Computed values

r2SCAN run on intermetallic TaCo2Al (Fm-3m, #225), Na-for-Ta substitution, on 1 of 8 sublattice sites finished: substitution energy = 3.49 eV